Simulation summary

r²SCAN predicts that the (001) surface of Pb3O(OH)2I2 (C2/m) (ending in I over Pb, from the bulk band edges) has an EA of 3.23 eV. r2SCAN+U gives a (010)-oriented As₂CaFeO₁₀Zn surface (P-1) (terminated by Ca (out of CaFe) over O, from the bulk band edges) an EA of 4.84 eV. r²SCAN predicts that a (001)-oriented O₁₂P₂SeZr₂ surface (Cc) (terminated by O over Zr, from the bulk band edges) has an EA of 4.09 eV. HSE predicts that a (110)-oriented surface of yttrium gallium fluoride YGaF₆ (Fm-3m) (terminated by 2 F over YGaF₂, from the bulk band edges) has an EA of 4.13 eV.